Simulation summary

At the DFT-r2SCAN level, Hf2V3Co [R-3m] shows a lattice parameter a of 5.096 Å and a unit-cell parameter c of 12.35 Å.
At the HSE12s level, Pt2Ni5Ga2 [C2/m] shows a calculated band gap of 0.0 eV.
At the DFT-PBEsol level, In6Al7 [R-3m] shows a cell volume per atom of 21 Å3/atom.
According to HSE06+D3(BJ), HfTiVS4Te2 [Cm] has a magnetic moment per atom of 0.2 μB/atom.
According to DFT-PBEsol, ordered Sr0.25Ca0.75Se [Imma] has a cell volume per atom of 27 Å3/atom.
At the DFT-PBEsol level, the (101) surface of PtTe [P42/mmc] (3.4 Å film) (remark: doubtful) shows a N(E) within ~0.2 eV of EF of 0.831 states/eV per atom.
At the r2SCAN50 level, Mg3Cd2BeS3Te3 [Cm] shows a calculated band gap of 4.7 eV.
According to DFT-r2SCAN, BaMg5Au2 [Immm] has a heat of formation of -0.5 eV per atom.
According to DFT-HSE06, the (11-20) facet of Ge3Si6C [R3m] (thickness t = 3.7 Å) (remark: doubtful: it includes the strain energy of another functional's geometry) has a specific surface energy of 0.8 J/m^2.
At the r2SCAN+SOC level, the (110) surface of RuPd5GeSi2 [Amm2] (6.9 Å film) (remark: doubtful: it includes the strain energy of another functional's geometry) shows a specific surface energy of 1.6 J/m^2.
According to DFT-PBEsol, the (11-20) facet of HgZn4S3Te2 [R3m] (thickness t = 6.1 Å) has an ionization potential of 5.6 eV.
According to DFT-HSE06, a neutral O interstitial in Ca2Au4AgAl3 [P-4m2] (30-atom cell, from the pure elements) (remark: doubtful: it includes the strain energy of another functional's geometry) has an energy of formation of -3.2 eV.
At the SevenNet-0 (machine-learned potential) level, Pd_Fe (4-fold site) in Fe5B2Si [Fmmm] (substitution level 1/20) shows a substitution energy of 1.5 eV.
At the DFT-r2SCAN level, a neutral Al vacancy (site 1 of 2) in La3Al4Si6 [P-3m1] (52-atom cell) shows a N(E) within ~0.4 eV of EF of 0.278 states/eV per atom.
At the DFT-PBEsol level, neutral P_i in Al3PAs2 [I-4m2] (30 atoms per supercell) (remark: doubtful) shows a total magnetic moment per cell of 0.399 μ_B and a largest atomic spin magnetic moment of 0.053 μ_B.
According to BLYP, Pt_Pd (site 4 of 4) in Nb2Pd9In [P4/mmm] (substitution level 1/18) (remark: doubtful: it includes the strain energy of another functional's geometry) has a substitution energy of -0.3 eV.
At the mBEEF level, neutral As_i in Ga2AlN2As [Pm] (24 atoms per supercell, pure elements as reference) (remark: doubtful: it includes the strain energy of another functional's geometry) shows an energy of formation of 5.0 eV.
According to DFT-r2SCAN, the (10-10) facet of MoNi3 [P63/mmc] (thickness t = 8.7 Å) has a WF of 4.6 eV.
According to DFT-PBEsol, Ti_Mn in MnCoNi2 [P4/mmm] (substitution level 1/8) has a N(E) within ~0.4 eV of EF of 1.307 states/eV per atom, a spin polarization ratio near the Fermi energy of 14.89 %, a total magnetic moment per cell of 32.47 μ_B and a largest atomic spin magnetic moment of 2.672 μ_B.
At the SevenNet-l3i5 (machine-learned potential) level, Ge3PO4F3 [P1] shows a Voigt–Reuss–Hill shear modulus of 7.19 GPa, a polycrystalline Young's modulus (Hill) of 17.25 GPa and a Poisson's ratio (Hill) of 0.199.
At the DFT-HSE06 level, the (11-20) facet of Ga3AlPAs3 [P3m1] (thickness t = 4.0 Å) shows a ⟨dNN⟩ of 2.358 Å, a slab thickness between the outermost nuclei of 2.479 Å and a shortest nearest-neighbor distance of 2.291 Å.
According to DFT-r2SCAN, the (11-20) facet of RbCoBiCl6 [P312] (thickness t = 13.4 Å) has a specific surface energy of 0.1 J/m^2.
According to DFT-r2SCAN, the (100) facet of LaRh2Si2 [I4/mmm] (thickness t = 6.1 Å) has a N(E) within ~0.2 eV of EF of 0.698 states/eV per atom.
At the DFT-r2SCAN level, In_Si (next to 1 Ge, 4 Si and 5 W) in W3GeSi5 [Fmm2] (substitution level 1/15) shows a substitution energy of 2.2 eV.
At the OFR2 level, the (001) facet of Pd3AuSn [C2/c] (thickness t = 6.9 Å) shows a WF of 4.8 eV.
According to DFT-HSE06, the (100) facet of FeCo3Ni2 [C2/m] (thickness t = 10.4 Å) (remark: doubtful: the run may have ended in a false, metastable or unconverged electronic or spin state) has a magnetic moment per atom of 1.7 μB/atom.
At the DFT-PBEsol level, Ga8As5N3 [I4/mmm] shows a heat of formation of 0.3 eV per atom.
According to r2SCAN+rVV10, Ni3AuInBi [P3m1] has a N(E) within ~0.2 eV of EF of 0.430 states/eV per atom.
According to PBEsol+DMFT, CsVSSe2 [P-1] has a long-time d-shell moment in the paramagnet (maximum over sites) of 0.737 μ_B, a maximum instantaneous local moment of a d shell of 1.881 μ_B and a quasiparticle mass enhancement factor m*/mb of 2.023.
According to DFT-HSE06, Zr4N5 [C2/m] has a N(E) within ~0.2 eV of EF of 0.181 states/eV per atom.
According to PBEsol+SOC, Mn2FeTaO6 [R3] has a largest atomic spin magnetic moment of 4.346 μ_B and a largest single-atom μ_orb (magnitude) of 0.032 μ_B.
At the DFT-r2SCAN level, the (100) surface of Ag2Cu5 [I4/mmm] (5.5 Å film) shows a ⟨dNN⟩ of 2.503 Å, a slab thickness between the outermost nuclei of 4.318 Å and a shortest nearest-neighbor distance of 2.430 Å.